Simulation summary

harmonic transition-state theory on RPBE//rev-vdW-DF2 predicts that the reaction Rh(EtCp)(chd)* → Rh(cyclo[CH2CHCHCHCHCH])(EtCp)* + H* on Rh(111) precovered with 1.3 (EtCp) per nm² (1.57 nm² cell, chd: 1,3-cyclohexadiene) (remark: any barrier to entering the layer is left out; may be too fast, as any rise to the separated fragments isn't counted) has a log10 of the reaction probability per collision from the gas (300 °C, if the layer doesn't block it) of -18.3.
harmonic transition-state theory on rev-vdW-DF2 gives CH3CH2I(a) → C2H5(a) + I(a) on the Mo(110) surface with a preadsorbed oxygen density of 10.7 atoms/nm² (1.12 nm² of surface per periodic cell) (remark: this method missed its lab check on clean surfaces' barriers; the layer has a lower arrangement that the search missed; the barrier may be too high, as the path starts above the reactants' lowest state; the layer rearranges into a higher form than its reference, and a lower one may exist; any barrier to entering the layer is left out) a log10 of the reaction probability per collision from the gas (300 °C, if the layer doesn't block it) of -0.6.
harmonic transition-state theory on rev-vdW-DF2 gives the reaction Co(acac)2* → Co(CH3C(O)CHC(CH2)O)(acac)* + H* on Co/Si-terminated CoSi(100) precovered with 5.1 CH3 per nm² (1.56 nm² cell, acac: acetylacetonate) (remark: this method missed its lab check on clean surfaces' barriers; any barrier to entering the layer is left out; may be too fast, as any rise to the separated fragments isn't counted) a log10 of the reaction probability per collision from the gas (300 °C, if the layer doesn't block it) of -9.5.
harmonic transition-state theory on rev-vdW-DF2 gives the HCHO* → CH2* + O* step on ruthenium(0001) carrying 3.1 preadsorbed N,N'-dimethylacetamidinate (Me-amd) ligands per nm² (1.59 nm² cell, Me-amd: N,N'-dimethylacetamidinate) (remark: this method missed its lab check on clean surfaces' barriers; any barrier to entering the layer is left out) a log10 of the reaction probability per collision from the gas (300 °C, if the layer doesn't block it) of -1.7.
harmonic transition-state theory on r2SCAN+rVV10//rev-vdW-DF2 predicts that the elementary step CH3OH* ⟶ CH3O* + H* on an Ir(211) surface precovered with hexafluoroacetylacetonate at 1.6 nm⁻² (1.82 nm² cell, hfac: hexafluoroacetylacetonate) (remark: the same calculation in rev-vdW-DF2 missed its lab check on clean surfaces' barriers; any barrier to entering the layer is left out) has a log10 of the reaction probability per collision from the gas (300 °C, if the layer doesn't block it) of 0.0.